| compound | symmetry | method | result |
|---|---|---|---|
| BaMg2Zn2 | I4/mmm | r²SCAN | density ρ 4.04 g/cm^3; cohesive energy (E_coh) 1.83 eV/atom; N(E_F) 0.683 per eV per atom |
| KMgBi | P4/nmm, #129 | GGA-PBE | density ρ 4.37 g/cm^3; decomposition energy (negative if stable) -198 meV/atom; cohesive energy (E_coh) 2.13 eV/atom |
| Co3IrO6 | R3, #146 | r2SCAN+U | density ρ 7.76 g/cm^3; decomposition energy (negative if stable) 119 meV/atom; N(E_F) 0.30 per eV per atom |
| CdZnS2 | I-42d | r2SCAN+rVV10 | density ρ 4.57 g/cm^3; decomposition energy (negative if stable) 6 meV/atom; cohesive energy (E_coh) 3.15 eV/atom |
| LaAuSe2 | Pa-3, #205 | r2SCAN+rVV10 | density ρ 7.86 g/cm^3; decomposition energy (negative if stable) 96 meV/atom; cohesive energy (E_coh) 4.80 eV/atom |
| EuAc3O4Se2 | P3m1 | r²SCAN | density ρ 7.94 g/cm^3; cohesive energy (E_coh) 6.10 eV/atom; N(E_F) 0.37 per eV per atom |
| CaNiSn | I4_1md, #109 | r²SCAN | density ρ 5.14 g/cm^3; decomposition energy (negative if stable) 94 meV/atom; cohesive energy (E_coh) 3.74 eV/atom; N(E_F) 0.56 per eV per atom |
| Zr2AlSi2 | P4/mbm | GGA-PBE | density ρ 5.09 g/cm^3; cohesive energy (E_coh) 5.65 eV/atom; N(E_F) 0.79 per eV per atom |
| Sr4AgPSe2 | Cmmm, #65 | r²SCAN | density ρ 4.23 g/cm^3; decomposition energy (negative if stable) 73 meV/atom; cohesive energy (E_coh) 3.87 eV/atom |
| BaMg2P2 | P-3m1, #164 | r2SCAN+rVV10 | density ρ 3.31 g/cm^3; decomposition energy (negative if stable) -120 meV/atom; cohesive energy (E_coh) 3.72 eV/atom |
| LaNiAsO | P4/nmm | r²SCAN | density ρ 6.87 g/cm^3; decomposition energy (negative if stable) -78 meV/atom; cohesive energy (E_coh) 5.62 eV/atom; N(E_F) 0.37 per eV per atom |
| VPdBe | Pnma | r²SCAN | density ρ 7.57 g/cm^3; decomposition energy (negative if stable) 135 meV/atom; cohesive energy (E_coh) 4.44 eV/atom; N(E_F) 0.55 per eV per atom |